DFT results

- Au3CuSn4 (Pmma, No. 51), +3% uniaxial strain along [001]: revPBE average DOS within approximately ±0.4 eV of the Fermi level 0.361 states/eV per atom